Ni₆PdPt₂Co₃ [Pmm2, #25] | DFT (PBEsol) | formation energy 0.0 eV/atom
LiZrCoSi [P-43m] | MACE-MPA-0 (machine-learned potential) | formation energy -0.4 eV/atom
In2Al5As4P3 [R3m] | DFT-LDA (remark: doubtful: it includes the strain energy of another functional's geometry) | formation energy -0.4 eV/atom
Ta3Hf2W3 [Immm] | HSE06 hybrid DFT | formation energy 0.1 eV/atom
Hf₃S₃Se₂Te [Cm, #8] | rev-vdW-DF2 | formation energy -1.3 eV/atom
AgMg₂BaSi [I4mm, #107] | r²SCAN-L (remark: doubtful: it includes the strain energy of another functional's geometry) | formation energy -0.3 eV/atom
Cr₂VTiN₄ [Pmmm, #47] | LAK (remark: doubtful: it includes the strain energy of another functional's geometry) | formation energy -1.1 eV/atom
Na8Ba2Bi3Sb [Pm] | PET-MAD-S 1.6 (machine-learned potential) | formation energy -0.7 eV/atom
AlNb₂MoC₃ [R3m, #160] | DFT-LDA (remark: doubtful: it includes the strain energy of another functional's geometry) | formation energy -0.2 eV/atom
Ca3GeO5 [I4/mcm] | DFT (PBEsol) | formation energy -2.6 eV/atom
Al₂Ir₃Mo [P4/mmm, #123] | AM05 (remark: doubtful: it includes the strain energy of another functional's geometry) | formation energy -0.7 eV/atom
MgIn4Sb4S [R3m] | PET-OMat-S (machine-learned potential) | formation energy -0.3 eV/atom
InPt₇ [Fm3̄m, #225] | DFT-LDA | formation energy -0.2 eV/atom
CS₂ [Cmce, #64] | HSE06 hybrid DFT (remark: doubtful: it includes the strain energy of another functional's geometry) | formation energy 0.3 eV/atom
ordered Mg₀.₂₅Zn₀.₇₅Te [P4̄3m, #215] | DFT (PBEsol) | formation energy -0.5 eV/atom
CaLiSeF [P4/nmm] | r²SCAN-L | formation energy -2.6 eV/atom